According to LC-ωPBE-D3(BJ)/SMD//B3LYP-D4, Si-N bond scission by aqueous HF in Si(NH2)2F-NHSiH3 (a model cluster for Si3N4) (plus 2 explicit H2O, etchant conc. 1 M, proceeding associatively) (remark: this method missed its lab check; the vibrations don't confirm a saddle) has a ΔG of TS5 (Si–N cleavage) vs. separated reactants at 25 °C of -29.5 kJ/mol.